Q: What does DFT-HSE06 give for Chevrel-phase SnMo6Se8?
A: The computed band gap including spin-orbit coupling is 0.00 eV.
Measurements on it find a band gap of 0 eV (PbMo6S8 type, a metal, no gap).

Q: What does r2SCAN+U give for the europium nickel rhenium oxide Eu4NiRe2O12 (R3m)?
A: The computed band gap including spin-orbit coupling is 0.00 eV.